First-principles data

Na2Ca2(SO4)3 (I2_13) by PBEsol → density 2.72 g/cm³, energy above competing phases 50 meV/atom
K3La2V3O12 (Ia-3d) by r²SCAN → density 3.80 g/cm³, energy above competing phases 50 meV/atom, cohesive energy 5.83 eV/atom